Simulation summary

sphalerite-type Ga0.75Sc0.25N with Gd occupying 2.08% of the cation sublattice, stress-free, one quasi-random Ga35Sc12GdN48 cell by LDA (remark: not checked against measurements) => lattice constant a 4.560 Å
freestanding (001)-oriented Hf0.5Zr0.5O2 thin film 6 cation layers thick, cut from the ferroelectric orthorhombic Pca2_1 phase, polar axis c, Hf and Zr in alternate planes, 1×2 cell, with 2 × (OH⁻ added on the positive face and H⁺ added on the negative face), doped with 1 La for Hf and 1 interstitial H per 53 Å² cell, dopants in the middle layers by r2SCAN on r2SCAN+rVV10 geometries (remark: not checked against measurements; includes a lasting rearrangement of the host; sensitive to the arrangement of H; its sign can depend on which middle layer the dopants took) => change on doping in the vacuum-level step (polarization's positive face minus polarization's negative face) -0.99 eV
wurtzite InN in P63mc, no. 186, O_i defect, with the pure elements as reservoirs by r2SCAN with HSE06 band edges (remark: an unsure finite-size correction; a lower state may be missing; not checked against measurements) => formation energy with Fermi level in mid gap 0.19 eV, most stable charge with Fermi level in mid gap 1 e
clean Si(001)-2×1, with one C atom in the nearest like top site that isn't bonded to the site, reaction SiH2Cl2(g) → SiHCl2* + H* (dissociative adsorption) at the two atoms of one dimer (bare Si and bare Si), 2.36 nm² cell by HSE06-D3(BJ)//r2SCAN+rVV10 (remark: not checked against measurements) => adsorption energy before reaction (negative if bound) -0.61 eV, reaction energy (from the separated reactants to the product) -2.61 eV
gas-phase ligand exchange Si(CH3)3(N(CH3)2) + SiH2Cl2 → SiCl(CH3)3 + SiH2ClN(CH3)2 by ωB97M-V//ωB97X-D3(BJ) => Eckart tunneling factor at the highest transition state (100 °C) 1, Eckart tunneling factor at the highest transition state (200 °C) 1, Eckart tunneling factor at the highest transition state (300 °C) 1, Eckart tunneling factor at the highest transition state (400 °C) 1
Mo(110) with adsorbed Mo(C6H6)(CO) by rev-vdW-DF2 (remark: close to its periodic image, so may depend on the cell's size) => C-H bond length within the adsorbate 1.14 Å, C-O bond length within the adsorbate 1.32 Å
wurtzite GaN in P63mc, interstitial Cr by DD-RSH-CAM (remark: a lower state may be missing; a further charge may be stable; this method missed its lab check) => highest stable charge 3 e, lowest stable charge 0.00 e
amorphous In-Ga-Zn oxide (In:Ga:Zn = 1:1:4), Zn atom (bonded to 4 O at 1.95 to 2.04 Å), defect-free, quenched sample 3 by HSE06 on r2SCAN geometries (remark: such values missed their lab check; a learned potential made the glass) => quadrupole coupling C_Q of ⁶⁷Zn -17.8 MHz
otherwise Cl-saturated Si(001)(2×1), reaction H2Se(g) → SeH* + H* (dissociative adsorption) at the two atoms of one dimer (bare Si and bare Si), 2.36 nm² cell by HSE06-D3(BJ)//r2SCAN+rVV10 with a ωB97M-V cluster correction (remark: not checked against measurements) => adsorption energy before reaction (negative if bound) -1.27 eV, reaction energy (from the separated reactants to the product) -2.99 eV
Ru in P63/mmc, no. 194, copper as a solute on the (0001) face, unreconstructed, with the A step (close-packed, with a square microfacet), on the vicinal (01-19) surface with terraces 10.5 Å wide on average, between A and B steps in turn, one Cu per 8.1 Å of step, with Cu in place of a top-layer Ru atom at the step's foot by GGA-PBEsol (remark: converged only to about 0.04 eV) => change in the work function from the clean surface's -0.03 eV
free-standing (001) slab of tetragonal (P42/nmc) HfO2 with 4 cation layers, indexed on a 3.6 × 3.6 × 5.2 Å cell, with 2 H2O taken up on each face per 25 Å² cell by r2SCAN on r2SCAN+rVV10 geometries (remark: the same calculation in r2SCAN+rVV10 missed its lab check; the film left that phase as it relaxed, and what it became depends on the search) => energy change from the bare film (per H2O taken up, negative if favorable) -1.417 eV
gaseous Pt(cod), name: (1,5-cyclooctadiene)platinum by B2GP-PLYP-D3(BJ)//ωB97X-D3(BJ) (remark: not checked against measurements) => vertical ionization energy 7.75 eV, adiabatic ionization energy 6.02 eV, vertical electron affinity 0.60 eV, adiabatic electron affinity 0.65 eV, anion vertical detachment energy 0.66 eV
dissociative electron ionisation of an isolated NiF2 molecule into NiF⁺, atomic fluorine and 2 outgoing electrons by r2SCAN-D4//ωB97X-D3(BJ) (remark: not checked against measurements) => thermochemical threshold energy at 0 K 14.52 eV
amorphous SiO2 of low density, one CO molecule, at one cell's lowest site, centred 3.31 Å from the nearest atom of the undisturbed glass, closest contact C to O 3.21 Å, at rest by r2SCAN+rVV10 (remark: the glass is a bond-switching model) => harmonic wavenumber of the guest with the glass held still (highest mode) 2180 cm-1, harmonic wavenumber of the guest with the glass held still (2nd highest mode) 140 cm-1, harmonic wavenumber of the guest with the glass held still (3rd highest mode) 80 cm-1, harmonic wavenumber of the guest with the glass held still (4th highest mode) 60 cm-1, harmonic wavenumber of the guest with the glass held still (5th highest mode) 50 cm-1, harmonic wavenumber of the guest with the glass held still (6th highest mode) 40 cm-1
otherwise H-covered Si(001)-2×1, reaction Si2H6(g) → Si2H5* + H* (dissociative adsorption) at the two atoms of one dimer (bare Ge and bare Ge), 2.36 nm² cell by transition-state theory on ωB97M-V//r2SCAN+rVV10 (remark: r2SCAN+rVV10 missed its lab check on barriers) => log10 of the rate constant of crossing the barrier in s⁻¹ (from the adsorbed state, 800 °C) 9.4, log10 of the rate constant of crossing the barrier in s⁻¹ (from the adsorbed state, 1000 °C) 9.8
TiN(111)–orthorhombic Hf0.5Zr0.5O2–TiN(111) sandwich structure with its oxygen content raised by 5.6 atoms/nm², O atom (bonded to 3 Ti at 2.03 to 2.64 Å and 2 Hf at 2.14 to 2.27 Å; 2.3 Å from the defect's centre; 1.5 Å into the orthorhombic Hf0.5Zr0.5O2 from the electrode's outer plane that the polarization points towards) at F on O's site (2.0 Å into the orthorhombic Hf0.5Zr0.5O2 from the electrode's outer plane that the polarization points towards) in a stack by r2SCAN ΔSCF (remark: atoms' shifts narrowly missed their lab check; one small model of the interface; the oxide has a head-to-head domain wall) => core-level O 1s binding-energy shift (relative to the same atom without the defect) -0.32 eV
Ga2Se3 analogue of monolayer α-In2Se3, uniform polarization reversal at fixed lattice, starting with the fourfold metal below and sixfold above, s is the path length over all atoms by r2SCAN+rVV10 (remark: not checked against measurements) => electrostatic potential step at s = 0.29 Å (vacuum above minus below) -1.26 V, electrostatic potential step at s = 0.68 Å (vacuum above minus below) -1.09 V, electrostatic potential step at s = 1.07 Å (vacuum above minus below) -0.83 V, electrostatic potential step at s = 1.43 Å (vacuum above minus below) -0.57 V, electrostatic potential step at s = 1.65 Å (vacuum above minus below) -0.41 V, electrostatic potential step at s = 1.98 Å (vacuum above minus below) -0.22 V
europium-doped tetragonal HfO2 (space group P42/nmc) with Eu on 6.25% of its cation sites and compensating vacancies on 1.56% of its O sites, stress-free, one quasi-random Hf30Eu2O63 cell by r2SCAN+rVV10 (remark: this method missed its lab check; the tetragonal cell is distorted, and is tetragonal only on average; the cell is held, and may deform if free) => mean static permittivity (at fixed strain) 44.2, lowest principal static permittivity (at fixed strain) 21.9, middle principal static permittivity (at fixed strain) 50.0, highest principal static permittivity (at fixed strain) 60.5
gaseous MoO2Cl(OMe), name: chloro(methoxo)dioxomolybdenum by CCSD(T)//ωB97X-D3(BJ) (remark: not checked against measurements) => vertical ionization energy 11.50 eV, adiabatic ionization energy 10.87 eV, vertical electron affinity 0.80 eV, adiabatic electron affinity 1.87 eV, anion vertical detachment energy 2.52 eV
reaction RhCl(PF3)2(g) + 1/3 Al(CH3)3(g) → Rh(s) + 1/3 AlCl3(g) + 2 PF3(g) + 1/2 C2H6(g) by RPBE//rev-vdW-DF2 (remark: this method missed its lab check, putting depositions too far uphill) => electronic reaction energy -1.16 eV, reaction free energy with each gas at 1 bar (200 °C) -2.15 eV, reaction free energy with each gas at 1 bar (300 °C) -2.34 eV, reaction free energy with each gas at 1 bar (400 °C) -2.52 eV
Ag in Fm-3m, no. 225, Mo substituting for Ag at the unstable stacking fault for 1/6[11-2] slip on (111) by PBEsol on r2SCAN geometries (remark: not checked against measurements; this method finds another magnetic state) => segregation energy (on the site nearest the fault plane, negative if bound) 0.070 eV, segregation energy (on the lowest site near the fault, negative if bound) 0.007 eV
BaAg2 in P6/mmm, no. 191 by RPBE => lattice constant a 5.001 Å, lattice constant c 4.485 Å
gaseous Ru(C2Me2)(CO)4, name: (2-butyne)tetracarbonylruthenium by binary-encounter-Bethe (BEB) theory on Hartree-Fock orbitals with an ωB97M-V threshold (remark: not checked against measurements; Hartree-Fock's electronic state may differ from DFT's) => total electron-impact ionization cross section at 50 eV 21.9 Å², total electron-impact ionization cross section at 70 eV 24.0 Å², total electron-impact ionization cross section at 100 eV 24.1 Å², total electron-impact ionization cross section at 200 eV 20.1 Å², total electron-impact ionization cross section at 500 eV 12.3 Å², total electron-impact ionization cross section at 1000 eV 7.60 Å²
Pd at the Σ13 (320)[001] symmetric tilt grain boundary in fcc Cu, one solute atom per 0.69 nm² by r²SCAN (remark: only its sign was checked against measurements) => Rice-Wang change in the work of separation per solute atom (negative if embrittling) (solute at its most stable site on either fracture surface) 0.25 eV, change in the work of separation per area (solute at its most stable site on either fracture surface) 0.06 J/m²
amorphous In-Ga-Zn-O (In:Ga:Zn = 5:1:6), O atom (bonded to 3 In and 1 Zn at 2.01 to 2.32 Å), defect-free, quenched sample 4 by r²SCAN (remark: such values missed their lab check; a learned potential made the glass) => quadrupole coupling C_Q of ¹⁷O 3.81 MHz, field-gradient asymmetry η 0.52
amorphous indium zinc oxide with an atomic In:Zn ratio of 1:3, Zn atom (bonded to 4 O; 3.67 Å from the defect) at an O vacancy holding one H (charge +1; as H on metal; the missing O was bonded to 1 In and 3 Zn; nearest metals Zn at 1.7 Å, In at 2.1 Å, Zn at 2.2 Å, Zn at 2.5 Å and Zn at 3.1 Å) by LAK on r2SCAN geometries (remark: such values missed their lab check; a learned potential made the glass) => quadrupole coupling C_Q of ⁶⁷Zn 24.4 MHz
amorphous indium zinc oxide with an atomic In:Zn ratio of 1:1, O atom (bonded to 2 In and 2 Zn at 1.94 to 2.24 Å), defect-free, quenched sample 1 by LAK on r2SCAN geometries (remark: such values missed their lab check; a learned potential made the glass) => quadrupole coupling C_Q of ¹⁷O 1.73 MHz
aqueous conversion of [Ce(C5H7O2)(H2O)7]²⁺ (tricapped trigonal prismatic, doublet, ligand bound by 2 carbonyl O) to [Ce(C5H7O2)(H2O)8]²⁺ (bicapped square antiprismatic, doublet, ligand bound by 2 carbonyl O), balanced by liquid water; ligand, in any protonation state: acetylacetonate by r2SCAN-D4/SMD//B3LYP-D4 with no outer waters (remark: not checked against measurements; Ce's f orbital was held fixed, which can move it by several kJ/mol) => standard Gibbs energy change at 25 °C 27.5 kJ/mol
amorphous SiBCN network in which 8% of the atoms are hydrogen (simulation cell Si28B24N54C8H10), reaction Si-C + HF → Si-F + H-C of one molecule with one Si-C bond, at one 1.9 Å bond picked as typical, with the attacked Si bonded to 3 N and 1 C, and the leaving C to 2 B and 2 Si at angles of 99°, 107° and 119° to the bond by r2SCAN+rVV10 (remark: this method missed its lab check on reaction energies; the glass is a bond-switching model; other bonds change too; this glass's gap and easiest reactions may be those of defects; the molecule splits at another bond first) => free energy of reaction (each gas at 1 bar, 25 °C) 0.32 eV, free energy of reaction (each gas at 1 bar, 400 °C) 0.93 eV, free energy of reaction (each gas at 1 bar, 900 °C) 1.73 eV
heavily gallium-doped ZnO (P63mc, 6.25% of the zinc replaced, 2.6×10²¹ dopant atoms/cm³), periodic array of neutral dopants, at the undoped r2SCAN lattice, no spin-orbit coupling by r²SCAN (remark: not checked against measurements) => band velocity relative to the undoped band's (corrected for the array's band folding, at the Fermi surface) 1, spectral weight kept by the unfolded band (at the Fermi surface) 97 %, share of the band on Ga (at the Fermi surface) 5.0 %, share of the band on the replaced atom before doping (at the Fermi surface) 2.6 %
aqueous cleavage of the Si-P bond of SiH2(OH)-PH2 (a cluster model of phosphorus-doped silicon) by OH⁻, 3 further explicit waters, etchant at 1 mol/L, associative path by ωB97M-V/C-PCM//B3LYP-D4 (remark: this method missed its lab check) => Gibbs energy of the product complex relative to the separated reactants (25 °C) -79.4 kJ/mol
rutile SnO2 in P42/mnm, no. 136, Be_Sn defect by r2SCAN with HSE06 band edges (remark: the host's gap may be too narrow; the carriers probably lie mostly on the host's atoms) => transition level above valence band (+2/+1) 0.82 eV, transition level below conduction band (+2/+1) 2.03 eV